DFT results

| Compound | Space group | Case | Theory | Shortest Zr–N separation, defect charge +2 [Å] | Zr off-site displacement, q = +2 [Å] | Shortest Zr–N separation, defect charge +1 [Å] | Zr off-site displacement, q = +1 [Å] | Shortest Zr–N separation, defect charge 0 [Å] | Zr off-site displacement, q = 0 [Å] |
|---|---|---|---|---|---|---|---|---|---|
| Si2CN4 (silicon carbodiimide nitride) | #41 | Zr_C defect | DFT-r2SCAN | 1.84 | 1.94 | 1.90 | 1.58 | 1.88 | 1.51 |